Computed values

zinc-blende ZnS [F-43m], Si substituting for Zn, 1 in 16 by SevenNet-l3i5 (machine-learned potential) => substitution energy E_sub 2.18 eV
Cs3RbK2Bi2 [P3m1], Ba substituting for Rb, 1 in 4 by HSE06 (remark: doubtful: it includes the strain energy of another functional's geometry) => substitution energy E_sub -0.18 eV
In₂NP [P3m1], As atom occupying a N lattice site (As_{N}) (site 1 of 3), substituted fraction x = 1/9 by LDA (remark: doubtful: it includes the strain energy of another functional's geometry) => substitution energy E_sub -0.21 eV
ZrAu2Ga [Fm-3m], Cd substituting for Au, 1 in 16 by PET-OMat-S (machine-learned potential) => substitution energy E_sub 0.87 eV
HfTi₄C₂N₃ [I4mm], Zr atom occupying a Hf lattice site (Zr_{Hf}), substituted fraction x = 1/5 by PBEsol => substitution energy E_sub 0.16 eV
KRuO4 [I41/a], Sr substituting for K, 1 in 4 by r²SCAN (remark: doubtful) => substitution energy E_sub -3.30 eV
Ta6VRu [I4/mmm], Ag substituting for Ru, 1 in 4 by rev-vdW-DF2 (remark: doubtful: it includes the strain energy of another functional's geometry) => substitution energy E_sub 2.32 eV
MgYAu₂ [P6₃/mmc], Mn atom occupying a Mg lattice site (Mn_{Mg}), substituted fraction x = 1/8 by mBEEF (remark: doubtful: it includes the strain energy of another functional's geometry) => substitution energy E_sub 0.74 eV
BaYCuTe3 [Cmcm], Br substituting for Te (6-fold site), 1 in 18 by r²SCAN => substitution energy E_sub -0.04 eV
Au₂Cu₃ [P4/m], Ni atom occupying an Au lattice site (Ni_{Au}), substituted fraction x = 1/12 by HSE06 => substitution energy E_sub 0.46 eV
D022 TaPd₃, Ca atom occupying a Pd lattice site (Ca_{Pd}) (site 2 of 2), substituted fraction x = 1/27 by HSE06 => substitution energy E_sub 2.85 eV
fcc ruthenium monohydride, Mn atom occupying a Ru lattice site (Mn_{Ru}), substituted fraction x = 1/16 by r²SCAN => substitution energy E_sub -0.76 eV
Fe₂Al₃Si [Fd-3m], Au atom occupying a Fe lattice site (Au_{Fe}), substituted fraction x = 1/8 by optB88-vdW (remark: doubtful: it includes the strain energy of another functional's geometry) => substitution energy E_sub 1.28 eV
Au2CuIn2Sn [P-4m2], Pb substituting for In (4-fold site), 1 in 8 by optB86b-vdW (remark: doubtful: it includes the strain energy of another functional's geometry) => substitution energy E_sub 0.42 eV
Sc₄Sb₂AsTe [P2/m], Bi atom occupying an As lattice site (Bi_{As}), substituted fraction x = 1/4 by PBEsol => substitution energy E_sub 1.26 eV
PtS [P42/m], Ca substituting for Pt (site 1 of 3), 1 in 16 by MS-PBEl (remark: doubtful: it includes the strain energy of another functional's geometry) => substitution energy E_sub -1.78 eV
Ta₂TiSi₂C₅ [P3m1], Ge atom occupying a C lattice site (Ge_{C}) (next to 4 Si), substituted fraction x = 1/15 by HSE06 => substitution energy E_sub 1.34 eV
PtAgCuAl₉ [P4mm], Ga atom occupying an Al lattice site (Ga_{Al}) (site 9 of 9), substituted fraction x = 1/36 by PBEsol => substitution energy E_sub 0.05 eV
TiTaRu2 [Cmmm], Nb substituting for Ti (site 2 of 2), 1 in 6 by SCAN+rVV10 (remark: doubtful: it includes the strain energy of another functional's geometry) => substitution energy E_sub 1.46 eV
InAl₂NAs₂ [Cm], Si atom occupying a N lattice site (Si_{N}), substituted fraction x = 1/6 by r²SCAN => substitution energy E_sub 2.16 eV
Ga₈Te₄Se₃S [P1], Bi atom occupying a Se lattice site (Bi_{Se}) (site 2 of 3), substituted fraction x = 1/6 by rVV10 => substitution energy E_sub 1.60 eV
epsilon-FeSi-type nickel monosilicide, In atom occupying a Si lattice site (In_{Si}), substituted fraction x = 1/16 by r2SCAN+rVV10 => substitution energy E_sub 0.82 eV
Ti₂Ag [I4/mmm], Cu atom occupying an Ag lattice site (Cu_{Ag}), substituted fraction x = 1/9 by HSE06 => substitution energy E_sub -0.01 eV
α-dibismuth tritelluride, Se atom occupying a Te lattice site (Se_{Te}) (6-fold site), substituted fraction x = 1/21 by LDA => substitution energy E_sub -0.18 eV